compound; space group; case; theory; result
orthorhombic In6GaPAs6; Imm2, orthorhombic; point defect Ga(As)^{0} (site 4 of 6), 28 atoms per supercell; r2SCAN; "average outward relaxation of the first-neighbor shell around the defect 0.024 Å; largest host-atom relaxation distance 0.082 Å"
RuRh2Pt; I-4m2; (100) surface, 3.8 Å film; TM; work function 5.3 eV